DFT results

Within DFT-PBEsol, ordered In0.6Al0.4P0.6Sb0.4 (Imm2, No. 44) ([100] axis strained by +1%, remaining dimensions unchanged) is found to have an electron band mass of 0.06 m_e.